Simulation summary

monoclinic Pd4Pt3Zn intermetallic (space group C2/m) by r2SCAN -> resistivity times mean free path along worst axis 12.6 ×10⁻¹⁶ Ω m², spin polarisation of current 17 %
hexagonal Tb5Si3C (space group P6_3/mcm) by r2SCAN -> states at the Fermi level 0.76 per eV per atom
tetragonal radium cerium manganese sulfide (RaCe2MnS5) (space group I4/mcm) by r2SCAN -> other spins edge below the valence band top 0.85 eV, other spins edge above the conduction band bottom 0.32 eV
monoclinic C16H13ClO2 (space group P2_1) by r2SCAN+rVV10 -> nearest neighbours (C–H) 1.08 Å, nearest neighbours (C–O) 1.23 Å, nearest neighbours (C–C) 1.34 Å, nearest neighbours (C–Cl) 1.74 Å
SrRhF5 (space group P21/c) by r2SCAN -> mean electron mass 7.00 m_e
orthorhombic rubidium titanium oxide (Rb2TiO3) (space group Cmcm) by r2SCAN -> field gradient Vzz (Rb) -4.58 ×10²¹ V/m², field gradient's asymmetry (Rb) 0.15, quadrupole coupling size (Rb) 14.8 MHz, highest NQR line (Rb) 7.42 MHz, field gradient Vzz (Ti) 1.84 ×10²¹ V/m², field gradient's asymmetry (Ti) 0.77
monoclinic strontium vanadium sulfide (SrV4S7) (space group P2_1/c) by r2SCAN -> energy of formation -1.40 eV/atom
Li2TlAlSe4 (space group I-4) by r2SCAN+rVV10 -> mean electron mass 0.37 m_e